PBEsol gives Hf₆HgBiPb in P-6 a near-Fermi-level density of states (DOS, window half-width ≈ 0.4 eV) of 0.635 states/eV per atom.